Simulation summary

Formula; System; Method; Remark; C 1s BE (vs. E_vac of the adsorbate-free surface, one-point calibration to experiment) [eV]
OH/H-terminated Si(100)-(2×1) (one of each per dimer, all OH on the same side of the dimer row); "C atom (in C12H33HfN4; bonded to 2 H, N and C; C-N 1.45 Å, C-C 1.53 Å; one of 3 alike) of reacted Hf(NEtMe)4 (turned into C12H33HfN4 (with H from the slab, on O)), areal coverage of 0.42 per square nanometer"; HSE06 ΔSCF on r2SCAN+rVV10 geometries; "its lab check passed, but had no case like this; other products may be lower"; 290.30